Simulation summary

- (0001)-oriented Ga2Li3 surface (R-3m, #166), 13.8 Å slab: r²SCAN electronic density of states near the Fermi level (within about 0.2 eV) 0.385 states/eV per atom
- NiClBr (R3m), sheet, 2 layers: PBE+D2 (remark: doubtful) CBM depth below vacuum 5.04 eV
- CaCuP (P63/mmc), Ge substituting for P, 1 in 8: r²SCAN electronic density of states near the Fermi level (within about 0.4 eV) 0.131 states/eV per atom
- Cl4HgO4Ti2Zn, 2D sheet: MACE-MPA-0 (machine-learned potential) (remark: doubtful: the cell and its end members may not have kept one structure) enthalpy of mixing from the two-dimensional end members ZnTiO2Cl2 and HgTiO2Cl2 of the same structure type 1.644 meV atom⁻¹